At the PW6B95-D3(BJ)//ωB97X-D3(BJ) level, the product complex of the gas-phase ligand exchange RuOF4 + AlH3 → RuH(O)F3 + AlH2F (singlet) (remark: not checked against measurements) shows a 298 K enthalpy referenced to the isolated reactants of -335.3 kJ/mol.
At the r2SCAN-D4//ωB97X-D3(BJ) level, the initial complex formed between PtCl2(CO) and SiH2Cl2 in the gas phase before the oxidative-addition step that yields PtH(SiHCl2)Cl2(CO) (total electron spin 0) (remark: not checked against measurements) shows a 298 K enthalpy referenced to the isolated reactants of -77.5 kJ/mol.
According to PW6B95-D3(BJ)//ωB97X-D3(BJ), the entrance-channel complex of the gas-phase Al(CH<sub>3</sub>)<sub>2</sub>Cl + H<sub>2</sub>O<sub>2</sub> → Al(CH<sub>3</sub>)<sub>2</sub>(OOH) + HCl protolysis (multiplicity: singlet) (remark: not checked against measurements) has a 298 K enthalpy referenced to the isolated reactants of -80.7 kJ/mol.
According to PBE0-D3(BJ)//ωB97X-D3(BJ), the reactant complex of the gas-phase ligand exchange RhCp(CO)2 + Al(CH3)3 → Rh(CH3)(CO)2 + Al(CH3)2Cp (multiplicity: singlet) (remark: not checked against measurements) has a 298 K enthalpy referenced to the isolated reactants of -52.3 kJ/mol.
According to r2SCAN-D4//ωB97X-D3(BJ), the reactant adduct of the vapor-phase abstraction step PtCl2(CO)2 + SiCl3 → PtCl(CO)2 + SiCl4 (total electron spin 1/2) (remark: not checked against measurements; strong spin-orbit coupling is left out) has a 298 K enthalpy referenced to the isolated reactants of -60.5 kJ/mol.
At the PBE0-D3(BJ)//ωB97X-D3(BJ) level, the post-reactive complex for Rh(CH<sub>2</sub>CHCH<sub>2</sub>)<sub>3</sub> + SiH<sub>2</sub>Cl<sub>2</sub> → Rh(CH<sub>2</sub>CHCH<sub>2</sub>)<sub>2</sub>Cl + SiH<sub>2</sub>ClCH<sub>2</sub>CHCH<sub>2</sub> (ligand exchange, gas phase) (multiplicity: singlet) (remark: not checked against measurements) shows a 298 K enthalpy referenced to the isolated reactants of -21.2 kJ/mol.
According to PBE0-D3(BJ)//ωB97X-D3(BJ), the product adduct of Si(OCH<sub>3</sub>)<sub>2</sub>(CH<sub>2</sub>CH<sub>2</sub>CH<sub>3</sub>)(OSiH<sub>2</sub>OSiH<sub>2</sub>OH) and CH<sub>3</sub>OH resulting from the gas-phase reaction between Si(OCH<sub>3</sub>)<sub>3</sub>(CH<sub>2</sub>CH<sub>2</sub>CH<sub>3</sub>) and HOSiH<sub>2</sub>OSiH<sub>2</sub>OH (singlet; second reactant: a molecular model of a pair of neighbouring silanols; surface modeled: silica) (remark: not checked against measurements) has a 298 K enthalpy referenced to the isolated reactants of -82.1 kJ/mol.
According to r2SCAN-D4//ωB97X-D3(BJ), the reactant complex of the gas-phase abstraction Ir(EtCp)(chd) + H → Ir(cyclo[C(CHCH3)CHCHCHCH])(chd) + H2 (doublet; chd: 1,3-cyclohexadiene) (remark: not checked against measurements) has a 298 K enthalpy referenced to the isolated reactants of -4.0 kJ/mol.
At the PW6B95-D3(BJ)//ωB97X-D3(BJ) (ωB97X-V for some structures) level, the gas-phase complex of Ru(C<sub>6</sub>H<sub>6</sub>) with C<sub>6</sub>H<sub>5</sub>OH prior to their reaction to form RuH(OC<sub>6</sub>H<sub>5</sub>)(C<sub>6</sub>H<sub>6</sub>) (triplet; second reactant: a molecular model of a phenolic hydroxyl; surface modeled: an oxidised carbon mask, or a resist) (remark: not checked against measurements) shows a 298 K enthalpy referenced to the isolated reactants of -108.1 kJ/mol.
According to ωB97M-V//ωB97X-D3(BJ), the reactant complex of the gas-phase reaction MoO2Br2 + Si(OH)(OSiH3)3 → MoO2(OSi(OSiH3)3)Br + HBr (singlet; second reactant: a molecular model of a lone silanol; surface modeled: silica) (remark: not checked against measurements) has a 298 K enthalpy referenced to the isolated reactants of -47.4 kJ/mol.
According to ωB97M-V//ωB97X-D3(BJ), the reactant complex of the gas-phase ligand exchange MoO2Br2 + Al(N(CH3)2)3 → MoO2(N(CH3)2)Br + Al(N(CH3)2)2Br (multiplicity: singlet) (remark: not checked against measurements) has a 298 K enthalpy referenced to the isolated reactants of -124.4 kJ/mol.
According to r2SCAN-D4//ωB97X-D3(BJ), the post-reactive complex for Al(CH<sub>3</sub>)<sub>2</sub>Cl + Si<sub>2</sub>H<sub>6</sub> → AlH(CH<sub>3</sub>)<sub>2</sub> + SiH<sub>3</sub>SiH<sub>2</sub>Cl (ligand exchange, gas phase) (multiplicity: singlet) (remark: not checked against measurements) has a 298 K enthalpy referenced to the isolated reactants of 53.3 kJ/mol.
At the PBE0-D3(BJ)//ωB97X-D3(BJ) level, the reactant complex of the gas-phase ligand exchange Al(CH3CH(CH3)O)(CH3)2 + SiH2Cl2 → Al(CH3)2Cl + SiH2ClOCH(CH3)2 (multiplicity: singlet) (remark: not checked against measurements) shows a 298 K enthalpy referenced to the isolated reactants of -55.4 kJ/mol.
According to PW6B95-D3(BJ)//ωB97X-D3(BJ), the reactant complex of the gas-phase reaction HfCl4 + Si(OH)2(OSiH3)2 → Hf(OSi(OH)(OSiH3)2)Cl3 + HCl (singlet; second reactant: a molecular model of a geminal silanol; surface modeled: silica) (remark: not checked against measurements) has a 298 K enthalpy referenced to the isolated reactants of -89.4 kJ/mol.
At the r2SCAN-D4//ωB97X-D3(BJ) level, the reactant complex of the gas-phase reaction HfCp2Cl2 + C6H5OH → Hf(OC6H5)CpCl2 + CpH (singlet; second reactant: a molecular model of a phenolic hydroxyl; surface modeled: an oxidised carbon mask, or a resist) (remark: not checked against measurements) shows a 298 K enthalpy referenced to the isolated reactants of -32.3 kJ/mol.
At the r2SCAN-D4//ωB97X-D3(BJ) level, the product complex of the gas-phase reaction Hf(N(CH3)2)3Cp + Si(OH)(NH2)3 → Hf(OSi(NH2)3)(N(CH3)2)2Cp + HN(CH3)2 (singlet; second reactant: a molecular model of a silanol on nitride; surface modeled: silicon nitride) (remark: not checked against measurements) shows a 298 K enthalpy referenced to the isolated reactants of -141.1 kJ/mol.
At the PBE0-D3(BJ)//ωB97X-D3(BJ) level, an intermediate of the gas-phase ligand exchange ScBr3 + AlCl3 → ScBr2Cl + AlBrCl2 (singlet, with both the old and the new bonds) (remark: not checked against measurements) shows a 298 K enthalpy referenced to the isolated reactants of -161.7 kJ/mol.
According to ωB97M-V//ωB97X-D3(BJ), the encounter complex of Co(CO)<sub>2</sub>(NO) and Si<sub>2</sub>H<sub>6</sub> en route to the oxidative-addition product Co(SiH<sub>3</sub>)<sub>2</sub>(CO)<sub>2</sub>(NO) in the gas phase (multiplicity: singlet) (remark: not checked against measurements; spin-contaminated) has a 298 K enthalpy referenced to the isolated reactants of -60.0 kJ/mol.
According to r2SCAN-D4//ωB97X-D3(BJ), the reactant complex of the gas-phase reaction MoH2Cp2 + HOSiH2OSiH2OH → MoH(OSiH2OSiH2OH)Cp2 + H2 (singlet; second reactant: a molecular model of a pair of neighbouring silanols; surface modeled: silica) (remark: not checked against measurements) has a 298 K enthalpy referenced to the isolated reactants of -58.3 kJ/mol.
At the r2SCAN-D4//ωB97X-D3(BJ) level, the reactant complex of the gas-phase reaction MoOF4 + SiCl(OSiH3)3 → MoOClF3 + SiF(OSiH3)3 (singlet; second reactant: a molecular model of a chloride; surface modeled: silica) (remark: not checked against measurements) shows a 298 K enthalpy referenced to the isolated reactants of -47.8 kJ/mol.
According to r2SCAN-D4//ωB97X-D3(BJ), an intermediate in the gas-phase oxidative addition of H<sub>2</sub> to Co(CH<sub>2</sub>CHCH<sub>2</sub>)(CO)<sub>2</sub> to give CoH<sub>2</sub>(CH<sub>2</sub>CHCH<sub>2</sub>)(CO)<sub>2</sub> (singlet state, after bond formation but before bond cleavage) (remark: not checked against measurements) has a 298 K enthalpy referenced to the isolated reactants of -11.6 kJ/mol.
According to PBE0-D3(BJ)//ωB97X-D3(BJ), a reaction intermediate for the protolytic cleavage TiI4 + N2H4 → Ti(NH2NH)I3 + HI (gas phase) (multiplicity = 1, with the newly formed Ti-N bond, the pre-existing H-N bond and no other reacting bond) (remark: not checked against measurements) has a 298 K enthalpy referenced to the isolated reactants of -34.4 kJ/mol.
According to PBE0-D3(BJ)//ωB97X-D3(BJ), the reactant complex of the gas-phase silylation NiCl2 + SiH4 → Ni(SiH3)Cl + HCl (triplet) (remark: not checked against measurements) has a 298 K enthalpy referenced to the isolated reactants of -30.1 kJ/mol.
At the r2SCAN-D4//ωB97X-D3(BJ) level, the product complex of the gas-phase reaction CH3CH2SH + Si(OH)3(Si(OH)3) → SiH(OH)3 + Si(OH)3(SCH2CH3) (singlet; second reactant: a molecular model of an oxygen vacancy, which is an Si-Si bond; surface modeled: silica) (remark: not checked against measurements) shows a 298 K enthalpy referenced to the isolated reactants of -127.5 kJ/mol.